First-principles data

## Ti3Co3Ge2Si in P-62m
GGA-PBEsol results
cell parameter a: 6.078 Å
c-axis lattice parameter: 3.658 Å

## RuPdGaAl in Pmmm
r²SCAN results
cell parameter a: 3.078 Å
unit-cell edge length b: 4.204 Å
c-axis lattice parameter: 4.227 Å

## BaPt4In in F-43m, Sr substituting for Ba, 1 in 4
GGA-PBEsol results
cell parameter a: 7.702 Å
mean dopant-site bond length (CN = 16): 3.194 Å
relative variation of the volume per atom: -0.849 %

## Nb3Ni5Sb5 in P1, Mn dopant on a Nb site (site 1 of 2), 1 out of 6
r²SCAN results
cell parameter a: 5.928 Å
unit-cell edge length b: 7.170 Å
c-axis lattice parameter: 7.196 Å
mean dopant-site bond length (CN = 4): 2.504 Å
relative variation of the volume per atom: -0.312 %

## Sc6SnSe5 in C2/m, In substituting for Sc (site 1 of 2), 1 in 24
r²SCAN results
cell parameter a: 6.813 Å
unit-cell edge length b: 11.82 Å
c-axis lattice parameter: 6.819 Å
mean dopant-site bond length (CN = 6): 2.907 Å
relative variation of the volume per atom: 1.526 %

## cubic Laves phase TaCr2, Cd dopant on a Cr site, 1 out of 16
r²SCAN results
cell parameter a: 6.938 Å
mean dopant-site bond length (CN = 6): 2.604 Å
relative variation of the volume per atom: 2.420 %

## ReOF2, freestanding sheet
r²SCAN results
cell parameter a: 3.711 Å
unit-cell edge length b: 5.478 Å
out-of-plane distance between the outermost atoms: 4.565 Å

## YNi2Zn4 in I4/mmm
r²SCAN results
cell parameter a: 6.374 Å
c-axis lattice parameter: 4.987 Å
ρ: 7.670 g/cm³
average nearest-neighbor distance: 2.515 Å
minimum interatomic distance: 2.463 Å

## Al4TiGeO10 in Amm2, Si substituting for Al (site 2 of 2), 12.5% Si
r²SCAN results
cell parameter a: 9.598 Å
unit-cell edge length b: 3.550 Å
c-axis lattice parameter: 9.343 Å
mean dopant-site bond length (CN = 6): 1.821 Å
relative variation of the volume per atom: -0.505 %

## In4Ga4P3As5 in P3m1, S substituting for P (next to 3 Ga and 1 In), 1 in 9
r²SCAN results
cell parameter a: 4.113 Å
c-axis lattice parameter: 27.02 Å
mean dopant-site bond length (CN = 4): 2.601 Å
relative variation of the volume per atom: 0.647 %

## TiNi5, slab cut parallel to the (010) plane, thickness ≈ 10 Å
GGA-PBEsol results
cell parameter a: 3.522 Å
unit-cell edge length b: 3.548 Å
average nearest-neighbor distance: 2.446 Å
out-of-plane distance between the outermost atoms: 8.701 Å

## ScAsTe, (010) film, about 8 Å thick (on the ordered crystal's own axes)
GGA-PBEsol results
cell parameter a: 7.144 Å
unit-cell edge length b: 9.320 Å
average nearest-neighbor distance: 2.674 Å
out-of-plane distance between the outermost atoms: 6.123 Å